DFT results

According to r²SCAN+rVV10, Ir_6 on α-cristobalite SiO₂(101) with 4.9 F/nm² (minimum-energy surface-parallel geometry) (remark: the flat form isn't level) has a net Hirshfeld spin moment on the cluster of 2.1 μB.